Compound & Space group & System & Theory & Remark & net magnetization [μB/atom] & measured \\
\hline
tetragonal NiBi2O6 & P42/mnm, No. 136 & magnetic ordering: ferromagnetic & r²SCAN & - & 0.22 & - \\
tetragonal MnCu2Sn & I4/mmm, No. 139 & - & OFR2 & not the ground state & 0.00 & MnCu2Sn (L2_1, Fm-3m): saturation moment per atom = 1.03 μB \\
orthorhombic NiPd3 & Cmmm, No. 65 & - & MS0 & doubtful: the cell isn't fully relaxed & 0.54 & - \\
orthorhombic VClBr3 & Pmn21, No. 31 & - & mBEEF & - & 0.20 & - \\
AmO2 & Fm-3m & +0.75% biaxial strain in the (001) plane & PBEsol & - & 1.67 & - \\
hexagonal MoFe5 & P-62m, No. 189 & - & PBEsol+SOC & - & 0.14 & - \\
orthorhombic CdFe2O4 (cadmium ferrite) & Imma, No. 74 & using the MgFe2O4 cell parameters & r²SCAN & - & 0.00 & - \\
orthorhombic VFe2Sn3 & Cmmm, No. 65 & - & r²SCAN & - & 1.05 & - \\